Calculated properties

At the optB88-vdW level, trigonal Pt3S2Se4 [P-3m1, no. 164] shows a DOS within ~0.4 eV of EF of 0.211 states/eV per atom.
At the PBE level, the (11-20) surface of Hg5S3Te2 [R3m] (6.6 Å film) shows an E_vac − E_CBM of 4.48 eV.
According to PBEsol, the Cd_In defect in hexagonal MgIn2TiN4 [P-6m2, no. 187] (1 in 8) has an energy of substitution of 1.53 eV.
At the r2SCAN level, tetragonal B3P2As [I-4m2, no. 119] shows a unit-cell parameter a of 3.263 angstrom and a lattice parameter c of 13.86 angstrom.